{"formula": "O vacancy in a stack of orthorhombic Hf0.5Zr0.5O2 between TiN(111) electrodes", "case": "in Hf0.5Zr0.5O2 (orthorhombic), d = 3.6 Å from the outer electrode plane at interface 2, bonded neighbors 2 Hf + 1 Zr, 6.3x10^13 cm^-2", "xc": "DFT-r2SCAN", "remark": "one site in one model; not checked against measurements", "ΔEf at the gate-electrode Fermi level, O2 molecules as reference [eV]": 6.42, "O scavenging energy with the electrode interior taking up this site's O interstitially (negative = energy gain) [eV]": 7.57, "E_scav(O), this site → pre-existing V_N in the electrode (negative = exothermic) [eV]": 1.56, "energy cost of taking O from this site to the nearer interface (negative = energy gain) [eV]": 0.59}
{"formula": "N on O's site in a stack of amorphous HfO2 between Pt(111) electrodes", "case": "0.9 Å from the electrode's outer plane at interface 1, at a site bonded to 2 Hf + 1 Pt, 9.9×10¹³ per cm²", "xc": "LAK", "remark": "one site in one model; the defect moves or rebonds away from this site; includes a wider rearrangement of the stack; run without spin; not checked against measurements", "defect formation energy, EF set by the metal electrode, μ from the total energies of the N2 and O2 molecules [eV]": 3.31}
{"formula": "Al substituting for Hf in a stack of amorphous HfO2 sandwiched between TaN(001) electrodes", "case": "site in the amorphous HfO2 film with 6 O bonds, 8.9 Å from the electrode's outermost plane at interface 2, 8.0×10¹³ cm⁻²", "xc": "LAK", "remark": "one site in one model; the defect moves or rebonds away from this site; includes a wider rearrangement of the stack; far spins add noise; not checked against measurements", "defect formation energy, Fermi level at that of the electrode, fcc Al and hcp Hf references [eV]": 0.93}
{"formula": "N at the position of one O atom in amorphous Al2O3 between Pt(111) electrodes", "case": "1.1 Å from the outermost electrode layer at interface 1, site with 2 Al + 1 Pt nearest neighbours, areal density 9.9×10¹³ cm⁻²", "xc": "DFT-HSE06", "remark": "one site in one model; the defect moves or rebonds away from this site; includes a wider rearrangement of the stack; its own relaxation would lower it; run without spin; not checked against measurements", "defect formation energy, EF set by the metal electrode, μ from the total energies of the N2 and O2 molecules [eV]": 3.64}
{"formula": "interstitial H in a stack of monoclinic HfO2(010) between TiN(001) electrodes", "case": "1.7 Å from the electrode's outer plane at interface 1, 9.4×10¹³ per cm²", "xc": "DFT-HSE06", "remark": "one site in one model; includes another atom's leaving its site; includes a wider rearrangement of the stack; not checked against measurements", "ΔEf at the gate-electrode Fermi level, H2 molecules as reference [eV]": -1.31}
{"formula": "oxygen vacancy in a stack of (010)-oriented monoclinic HfO2 between two Mo(110) electrodes", "case": "in m-HfO2, 4.0 Å from the outermost atomic plane of the electrode at interface 1, coordinated by 4 Hf, 9.4×10¹³ cm⁻²", "xc": "DFT-HSE06", "remark": "one site in one model; not checked against measurements", "ΔEf at the gate-electrode Fermi level, O2 molecules as reference [eV]": 6.33, "O scavenging energy with the electrode interior taking up this site's O interstitially (negative = energy gain) [eV]": 5.85, "energy cost of taking O from this site to the nearer interface (negative = energy gain) [eV]": 1.92}
{"formula": "extra O atom at an interstitial site in a stack of monoclinic ZrO2(010) between TiN(001) electrodes", "case": "m-ZrO2, interface 2, distance to outer electrode plane 9.2 Å, defect density 9.2×10¹³/cm²", "xc": "DFT-HSE06", "remark": "one site in one model; the defect moves or rebonds away from this site; includes a wider rearrangement of the stack; a lone defect's would differ; only one void was searched; not checked against measurements", "ΔEf at the gate-electrode Fermi level, O2 molecules as reference [eV]": -3.66}
{"formula": "O vacancy in Ti3AlC(001)/m-HfO2(001)/Ti3AlC(001)", "case": "2.0 Å from the outermost electrode layer at interface 1, site with 2 Hf + 1 Ti nearest neighbours, areal density 7.5×10¹³ cm⁻²", "xc": "DFT-r2SCAN", "remark": "one site in one model; not checked against measurements", "ΔEf at the gate-electrode Fermi level, O2 molecules as reference [eV]": 5.40, "O scavenging energy with the electrode interior taking up this site's O interstitially (negative = energy gain) [eV]": 1.24, "E_scav(O), this site → pre-existing V_C in the electrode (negative = exothermic) [eV]": -0.23, "energy cost of taking O from this site to the nearer interface (negative = energy gain) [eV]": -0.19}
{"formula": "nitrogen vacancy in an O-excess (4.8 nm⁻²) stack of amorphous Al2O3 between TaN(001) electrodes", "case": "depth in electrode 4.4 Å (from interface 1), coordination 6 Ta, sheet density 8.0×10¹³ cm⁻²", "xc": "DFT-PBEsol", "remark": "one site in one model; not checked against measurements", "ΔEf at the gate-electrode Fermi level, N2 molecules as reference [eV]": 0.27}
{"formula": "oxygen vacancy defect in an amorphous HfO2 capacitor with top and bottom Ru(0001) electrodes", "case": "site in the amorphous HfO2 film with 3 Hf bonds, 7.5 Å from the electrode's outermost plane at interface 1, 10.5×10¹³ cm⁻²", "xc": "DFT-HSE06", "remark": "one site in one model; the defect moves or rebonds away from this site; includes a wider rearrangement of the stack; a lone defect's would differ; run without spin; not checked against measurements", "ΔEf at the gate-electrode Fermi level, O2 molecules as reference [eV]": 2.74, "O scavenging energy with the electrode interior taking up this site's O interstitially (negative = energy gain) [eV]": 3.81, "energy cost of taking O from this site to the nearer interface (negative = energy gain) [eV]": -0.75}
{"formula": "interstitial H in a stack of amorphous SiO2 between Ru(0001) electrodes with 1.1 more O per nm²", "case": "1.1 Å from the electrode's outer plane at interface 1, 10.5×10¹³ per cm²", "xc": "DFT-r2SCAN", "remark": "one site in one model; not checked against measurements", "ΔEf at the gate-electrode Fermi level, H2 molecules as reference [eV]": -0.68}
{"formula": "H interstitial in an Pt(111)-electroded amorphous SiO2 stack", "case": "1.7 angstrom from the electrode's outer atomic plane at interface no. 1, 9.9×10¹³ per square centimetre", "xc": "LAK", "remark": "one site in one model; run without spin; not checked against measurements", "ΔEf at the gate-electrode Fermi level, H2 molecules as reference [eV]": -0.60}
{"formula": "La replacing Hf in the W(110)/m-HfO2(010)/W(110) MIM stack", "case": "in m-HfO2, 10.5 Å from the outermost atomic plane of the electrode at interface 1, coordinated by 7 O, 9.4×10¹³ cm⁻²", "xc": "DFT-HSE06", "remark": "one site in one model; a hybrid's energy for a metal is a doubtful reference; not checked against measurements", "defect formation energy at the Fermi energy of the electrode relative to double-hcp lanthanum and hcp hafnium [eV]": 1.20}
{"formula": "interstitial H in a stack of amorphous Al2O3 between TiN(001) electrodes", "case": "7.4 Å from the electrode's outer plane at interface 1, in the amorphous Al2O3, 8.6×10¹³ per cm²", "xc": "DFT-HSE06", "remark": "one site in one model; includes a wider rearrangement of the stack; far spins add noise; only one void was searched; not checked against measurements", "ΔEf at the gate-electrode Fermi level, H2 molecules as reference [eV]": -0.25}
{"formula": "Al on Mo's site in a stack of amorphous Al2O3 between Mo(110) electrodes with 6.2 more O per nm²", "case": "1.0 Å from the electrode's outer plane at interface 1, at a site bonded to 6 Mo + 3 O, 8.9×10¹³ per cm²", "xc": "DFT-r2SCAN", "remark": "one site in one model; not checked against measurements", "formation energy at the electrode's Fermi level (against fcc Al and bcc Mo) [eV]": -1.07}
{"formula": "an O vacancy in a stack of amorphous Ta2O5 between TiN(001) electrodes", "case": "5.1 Å from the electrode's outer plane at interface 1, in the amorphous Ta2O5, at a site bonded to 3 Ta, 8.6×10¹³ per cm²", "xc": "LAK", "remark": "one site in one model; includes a wider rearrangement of the stack; not checked against measurements", "ΔEf at the gate-electrode Fermi level, O2 molecules as reference [eV]": 6.41, "scavenging reaction energy, this site's O to an inner N site of the electrode with the N pushed interface-ward or into the interface, negative if favorable [eV]": 6.96, "E_scav(O), this site → pre-existing V_N in the electrode (negative = exothermic) [eV]": 1.79, "energy cost of taking O from this site to the nearer interface (negative = energy gain) [eV]": 2.97}
{"formula": "N on O's site in a stack of orthorhombic Hf0.5Zr0.5O2 between W(001) electrodes with 6.0 more O per nm²", "case": "in the electrode's outer plane at interface 1, at a site bonded to 1 W + 2 Zr, 7.5×10¹³ per cm²", "xc": "LAK", "remark": "one site in one model; the defect moves or rebonds away from this site; includes another atom's leaving its site; includes a wider rearrangement of the stack; far spins add noise; not checked against measurements", "defect formation energy, EF set by the metal electrode, μ from the total energies of the N2 and O2 molecules [eV]": 2.73}
{"formula": "a Ti vacancy in a stack of amorphous SiO2 between TiN(001) electrodes with 1.7 more O per nm²", "case": "in the electrode's outer plane at interface 1, at a site bonded to 5 N, 8.6×10¹³ per cm²", "xc": "LAK", "remark": "one site in one model; not checked against measurements", "formation energy at the electrode's Fermi level (against hcp Ti) [eV]": 3.11}